{"formula": "Mg(EtCp)2 adsorbed on bare Cu(111)", "case": "coverage 0.67 per nm², intact", "xc": "vdW-DF2", "remark": "the same calculation in r2SCAN+rVV10 missed its lab check; at best metastable, as a reacted form is lower in r2SCAN+rVV10", "E_ads (negative for stable adsorption) [eV]": -0.65}